| Formula | Symmetry | System | Functional | Result |
|---|---|---|---|---|
| SrRu2O6 (strontium ruthenium oxide) | P-31m | u: 5.0, j: 0.89, double counting: following, kelvin: 600 | PBEsol+DMFT at 600 K with U = 5 eV and J = 0.89 eV | magnetic-ion character at the poorer band edge in DMFT, set to 0 if gapless or if a wide band determines the gap 54 % |
| CaFeF6 (calcium iron fluoride) | P-1 | - | r2SCAN+U | atomic volume 14 A^3/atom |
| MoOs6Si3 (molybdenum osmium silicide) | P4mm | - | r2SCAN meta-GGA | net magnetization 0.0 Bohr magnetons per atom |
| Au3SBr | R3m | - | r2SCAN+rVV10 | atomic volume 25 A^3/atom |